Simulation summary

1. gallium nitride, slab cut parallel to the (110) plane, about 11 Å thick, with In for the outermost Ga: PBEsol average nearest-neighbor distance ⟨dNN⟩ 1.957 Å, thickness t measured between outermost atomic centres 9.990 Å, nearest-neighbor distance between a substituted site and the rest of the film 2.050 Å
2. orthorhombic PdSeS (#19), (0 1 0)-oriented surface, 11.5 Å film: PBEsol electron work function 4.64 eV
3. trigonal B6PN5 (#157), neutral nitrogen self-interstitial (N_i), 36-atom cell: PBEsol maximum host-atom displacement 0.587 Å
4. TaNbN2 (P-6m2): PET-OMAD-S (machine-learned potential) heat of formation -1.32 eV atom⁻¹